B4 Co2 Fe1 Ni1 (Pm), pressurized to 8 GPa / LDA / computed band gap 0.00 eV
hcp Ir (P63/mmc), +3% biaxial strain in the (11-20) plane / LAK / density of states within about 0.2 eV of the Fermi level 1.268 states/eV per atom
Cl2 Cu1 I2 Sb1 (P3m1), pressurized to 3 GPa / RPBE+D3 / computed band gap 0.00 eV
B2 CoAl, ε_[111] = +2%, uniaxial / r2SCAN / density of states within about 0.2 eV of the Fermi level 0.368 states/eV per atom / mean Fermi velocity 3.179 10⁵ m/s / energy relative to the unstrained cell 4.848 meV/atom / uniaxial stress, positive in tension 6.948 GPa
Mo3 Pt1 (Pm3̄m) / PW91 (remark: doubtful) / mean Fermi velocity 5.774 10⁵ m/s
PbSiGe2 (P3m1), on the lattice of SnSiGe2 / PBEsol / mean distance to the nearest neighbour 2.460 Å / mean distance from the Pb site to its 4 nearest neighbours 2.599 Å
Ag2 Al3 Cu2 (I4mm), biaxially strained by +1% in the (001) plane, cell otherwise fixed / r2SCAN / mean distance to the nearest neighbour 2.602 Å / shortest distance from Cu to its first shell of neighbours 2.497 Å / longest distance from Cu to its first shell of neighbours 2.797 Å
Cr3 Ga5 Ta3 (P6₃/mmc) / PBE / net moment 0.45 μB per atom